Relaxed structures from a DFT study of the aqueous cleavage of the Hf-O bond of Hf(OH)3-OHf(OH)3 (a cluster model of HfO2) by acetic acid; 3 further explicit waters

They can include metastable forms and fragments. Learned potentials proposed many of the starting structures.

An intermediate (2 C, 16 H, 2 Hf and 12 O atoms, singlet), relaxed in B3LYP-D4 in a continuum of water:
32
pbc="F F F"
O -0.58 -0.733 -3.11
Hf -0.651 -1.857 -1.416
O -0.648 -2.87 0.629
O 1.113 -2.767 -1.749
O 0.129 -0.178 -0.273
Hf -0.088 0.625 1.721
O -0.166 1.493 3.481
O -2.09 0.653 1.327
O 0.364 -1.258 2.378
O 2.066 1.375 1.411
C 1.682 2.46 0.863
C 2.662 3.47 0.358
O 0.426 2.634 0.729
O 1.116 1.279 -2.443
O -2.583 -0.912 -0.666
O -1.889 -3.324 -2.033
H -1.266 -0.676 -3.788
H -0.262 -2.316 1.386
H 1.548 -3.392 -1.154
H -0.126 2.025 4.28
H -2.497 -0.294 0.133
H 0.353 -1.484 3.318
H 2.02 1.035 -2.688
H 3.622 3.382 0.88
H 2.826 3.268 -0.714
H 2.253 4.485 0.453
H -1.499 -3.216 0.94
H -3.35 -1.484 -0.511
H 0.538 0.605 -2.882
H -2.759 0.944 1.962
H 0.58 0.424 -0.911
H -2.844 -3.394 -1.911

An intermediate (2 C, 16 H, 2 Hf and 12 O atoms, singlet), relaxed in B3LYP-D4 in a continuum of water:
32
pbc="F F F"
O -0.235 -0.942 -3.523
Hf -0.167 -1.9 -1.753
O -0.166 -2.694 0.381
O 1.746 -2.483 -1.97
O 0.251 -0.056 -0.671
Hf -0.384 0.858 1.197
O -0.76 2.085 2.747
O -2.288 0.006 1.031
O -0.016 -0.904 2.233
O 1.891 1.051 1.673
C 2.012 2.119 0.995
C 3.303 2.873 0.939
O 0.975 2.544 0.388
O -1.635 2.237 -0.21
O -2.283 -1.222 -1.23
O -1.071 -3.645 -2.241
H -1.021 -0.693 -4.027
H -0.11 -2.04 1.162
H 2.281 -2.986 -1.341
H -0.543 3.016 2.877
H -2.361 -0.738 -0.332
H 0.854 -0.96 2.653
H -2.413 1.827 -0.622
H 3.277 3.646 1.726
H 4.154 2.207 1.136
H 3.416 3.378 -0.029
H -0.838 -3.355 0.605
H -2.98 -1.895 -1.253
H -1.154 2.69 -0.921
H -2.485 -0.67 1.695
H 0.738 0.549 -1.252
H -1.984 -3.902 -2.06
